Calculated properties

Q: What does r²SCAN-D4//ωB97X-D3(BJ) give for the gas-phase dissociative electron attachment e⁻ + SnH(NMe2) → SnH⁻ + NMe2 (remark: not checked against measurements)?
A: The thermochemical onset at 0 K is 1.23 eV.

Q: What does r²SCAN-D4//ωB97X-D3(BJ) give for the EI fragmentation TaF + e⁻ → F⁺ + Ta + 2e⁻ in the gas phase (remark: not checked against measurements; includes a large, rough spin-orbit shift; an atom's spin-orbit lowering may be too small)?
A: The thermochemical onset at 0 K is 23.54 eV.

Task: estimate the B2GP-PLYP-D3(BJ)//ωB97X-D3(BJ) result for the gas-phase dissociative electron attachment e⁻ + TiOF → TiO + F⁻ (remark: not checked against measurements).
Answer: thermochemical onset at 0 K 2.44 eV

Q: What does r²SCAN-D4//ωB97X-D3(BJ) give for the gas-phase dissociative ionization e⁻ + SeMe(vinyl) → SeMe + C2H3⁺ + 2 e⁻ (remark: not checked against measurements)?
A: The thermochemical onset at 0 K is 11.74 eV.

Q: What does ωB97M-V//ωB97X-D3(BJ) give for the gas-phase DEA reaction InCl(NH2)2 + e⁻ → In(NH2)2 + Cl⁻ (remark: not checked against measurements)?
A: The thermochemical onset at 0 K is 0.50 eV.

Q: What does PBE0-D3(BJ)//ωB97X-D3(BJ) give for the gas-phase dissociative ionization e⁻ + Ge(O)H2 → GeH2 + O⁺ + 2 e⁻ (remark: not checked against measurements)?
A: The thermochemical onset at 0 K is 18.26 eV.

Task: estimate the CCSD(T)//ωB97X-D3(BJ) result for the gas-phase dissociative ionization e⁻ + BCl2(OEt) → BCl2 + OEt⁺ (rearranged) + 2 e⁻ (remark: not checked against measurements).
Answer: thermochemical onset at 0 K 12.18 eV

Q: What does PBE0-D3(BJ)//ωB97X-D3(BJ) give for the gas-phase dissociative ionization e⁻ + Hf(OMe)4(NHMe2) → Hf(OMe)4 + HNMe2⁺ + 2 e⁻ (remark: not checked against measurements)?
A: The thermochemical onset at 0 K is 8.75 eV.

Q: What does r²SCAN-D4//ωB97X-D3(BJ) give for the gas-phase ion-pair formation e⁻ + RuH2F → RuH2⁺ (rearranged) + F⁻ + e⁻ (remark: not checked against measurements; a species has a lower, rearranged form)?
A: The thermochemical onset at 0 K is 8.75 eV.

Q: What does r²SCAN-D4//ωB97X-D3(BJ) give for the gas-phase dissociative ionization e⁻ + TaCl3(OMe) → TaCl3⁺ + OCH3 + 2 e⁻ (remark: not checked against measurements)?
A: The thermochemical onset at 0 K is 11.91 eV.

Q: What does B2GP-PLYP-D3(BJ)//ωB97X-D3(BJ) give for the reaction Mo(CO)5(PH3)(g) + e⁻ → Mo(CO)5⁻(g) + PH3⁺(g) + e⁻ (remark: not checked against measurements)?
A: The thermochemical onset at 0 K is 9.36 eV.

Q: What does r²SCAN-D4//ωB97X-D3(BJ) give for dissociative ionization of gas-phase B2Br4 by electron impact to give BBr2BBr⁺ + Br + 2e⁻ (parent molecule: diboron tetrabromide) (remark: not checked against measurements)?
A: The thermochemical onset at 0 K is 11.36 eV.

Q: What does ωB97M-V//ωB97X-D3(BJ) give for the gas-phase dissociative ionization e⁻ + SiF3(NHtBu) → SiF3 + NHtBu⁺ (rearranged) + 2 e⁻ (remark: not checked against measurements)?
A: The thermochemical onset at 0 K is 9.86 eV.

Q: What does B2GP-PLYP-D3(BJ)//ωB97X-D3(BJ) give for the gas-phase dissociative ionization e⁻ + c-C4H3F5 → C4H3F4 (SMILES F[C]1CC(F)C1(F)F) + F⁺ + 2 e⁻ (parent molecule: 1,1,2,2,3-pentafluorocyclobutane) (remark: this method's mean absolute error is over its lab check's limit)?
A: The thermochemical onset at 0 K is 22.35 eV.

Q: What does PBE0-D3(BJ)//ωB97X-D3(BJ) give for the gas-phase dissociative electron attachment e⁻ + LiMe → Li + CH3⁻ (remark: not checked against measurements)?
A: The thermochemical onset at 0 K is 1.91 eV.

Task: estimate the ωB97M-V//ωB97X-D3(BJ) result for the gas-phase dissociative electron attachment e⁻ + ZrF(NMe2) → Zr(NMe2)⁻ + F (remark: not checked against measurements; a ground state's spin is unsure).
Answer: thermochemical onset at 0 K 6.18 eV

Q: What does PBE0-D3(BJ)//ωB97X-D3(BJ) give for the electron-induced loss of a singly charged hydrogen cation from gas-phase InH2(PH3) leaving neutral InH(PH3) and 2 free electrons (remark: not checked against measurements)?
A: The thermochemical onset at 0 K is 15.19 eV.

Task: estimate the r²SCAN-D4//ωB97X-D3(BJ) result for the gas-phase electron-impact dissociative ionization BI + e⁻ → B⁺ + I + 2e⁻ (remark: not checked against measurements).
Answer: thermochemical onset at 0 K 12.24 eV

Q: What does PBE0-D3(BJ)//ωB97X-D3(BJ) give for the gas-phase dissociative electron attachment e⁻ + MoCpCl(CO)2 → MoCl(CO)2 + Cp⁻ (remark: not checked against measurements; a ground state's spin is unsure)?
A: The thermochemical onset at 0 K is 2.18 eV.

Q: What does ωB97M-V//ωB97X-D3(BJ) give for the electron-induced dipolar dissociation of gaseous TiOF2 into F⁻ and TiOF⁺ (remark: not checked against measurements)?
A: The thermochemical onset at 0 K is 10.82 eV.

Q: What does r²SCAN-D4//ωB97X-D3(BJ) give for the fragmentation of an isolated Hf(NH2)3 molecule into Hf(NH2)2⁻ and NH2 upon electron attachment (remark: not checked against measurements)?
A: The thermochemical onset at 0 K is 4.24 eV.

Task: estimate the B2GP-PLYP-D3(BJ)//ωB97X-D3(BJ) result for the gas-phase dissociative electron attachment e⁻ + SeH(iPr) → SeH + iPr⁻ (remark: not checked against measurements).
Answer: thermochemical onset at 0 K 2.87 eV

Q: What does PBE0-D3(BJ)//ωB97X-D3(BJ) give for the gas-phase dissociative electron attachment e⁻ + SiH2(NEt2) → SiH2⁻ + NEt2 (remark: not checked against measurements)?
A: The thermochemical onset at 0 K is 1.78 eV.

Task: estimate the ωB97M-V//ωB97X-D3(BJ) result for the gas-phase ion-pair formation e⁻ + Ni(EtCp) → Ni⁺ + EtCp⁻ + e⁻ (remark: not checked against measurements; unsure, as CCSD(T) disagrees).
Answer: thermochemical onset at 0 K 8.64 eV